Computed values

With PBEsol, we obtain for MoEuLi3N4 (P-43m) a f-electron excitation energy to the unoccupied bands in the Hubbard-I approximation of 8.1 eV.

Calculations on TiEuNaO4 (P4/nmm) with PBEsol yield a f-electron excitation energy to the unoccupied bands in the Hubbard-I approximation of 8.3 eV.